Calculated properties

When C₁₀H₁₃ClN₂O₃S (P2₁) is calculated with r2SCAN + SOC, the magnitude of the valence-band spin splitting is 0.00 meV and the spin splitting ΔCB is 0.00 meV. We ran DFT (r2SCAN) on inverse spinel TiMg₂O₄ (Imma) and found that its average QTAIM atomic volume of Mg is 4.9 Å³, its average QTAIM atomic volume of Ti is 6.8 Å³ and its average QTAIM atomic volume of O is 14.6 Å³. We ran DFT (r2SCAN) on Ga₄PdSr (Cmcm) and found that its bulk elastic modulus is 65 GPa. When BiTiO3Cl (C2/m) is calculated with r2SCAN + SOC, the magnitude of the valence-band spin splitting is 0.00 meV, the valence-band linear Rashba/Dresselhaus spin-splitting coefficient is 0.00 eV Å, the spin splitting ΔCB is 0.00 meV and the spin-splitting strength α in the conduction band is 0.00 eV Å. We ran DFT (r2SCAN) on GaNiLu (Pnma) and found that its Drude plasma energy ħΩ_p is 3.80 eV, its √⟨v_F²⟩ is 4.11 ×10⁵ m/s, its ρ0λ product is 14.8 ×10⁻¹⁶ Ω m², its lowest free-carrier plasma energy is 2.98 eV, its largest intraband plasma frequency is 4.41 eV and its ρλ product along the best axis is 11.2 ×10⁻¹⁶ Ω m². We ran DFT (r2SCAN) on AlFeCr₂ (F-43m) and found that its electron DOS effective mass is 2.7 m_e, its NC (300 K) is 1.1e+20 per cm³, its CB1–CB2 separation within the CBM spin channel is 0.50 eV, its energy separation to the opposite-spin conduction band minimum is 0.47 eV, its hole effective mass is 2.4 m_e and its m*_DOS,h is 8.0 m_e. We ran DFT (r2SCAN) on TcPuB₄ (Pbam) and found that its density is 10.3 g cm⁻³. When GaPtRuTi (I-4m2) is calculated with DFT (r2SCAN), the volume-normalised absorption cross-section of a small spherical particle in water over 400–700 nm is 7.7 μm²/μm³ and the volume-normalised absorption cross-section of a small spherical particle in water over 700–1350 nm is 4.1 μm²/μm³. We ran DFT (r2SCAN) on Zn₂RuSc (I4/mmm) and found that its shear modulus G is 49.1 GPa, its E-modulus is 132 GPa, its lateral contraction ratio ν is 0.34, its density is 7.68 g cm⁻³, its bulk modulus is 137 GPa and its Ranganathan–Ostoja-Starzewski anisotropy index is 2.4. We ran DFT (r2SCAN) on Ag₂IrBa₄ (C2/m) and found that its interband imaginary permittivity ε″ at 0.5 eV is 36, its interband imaginary permittivity ε″ at 0.75 eV is 25, its interband imaginary permittivity ε″ at 1 eV is 19, its interband imaginary permittivity ε″ at 1.25 eV is 16, its interband imaginary permittivity ε″ at 1.5 eV is 15 and its interband imaginary permittivity ε″ at 2 eV is 12. When Ga₄Pt₂CaSr (Amm2) is calculated with DFT (r2SCAN), the electronic density of states N(EF) with SO coupling is 0.40 per eV per atom. We ran DFT (r2SCAN) on CuGdSb₂ (P4/nmm) and found that its Gd spin moment magnitude (with SOC) is 7.06 Bohr magnetons.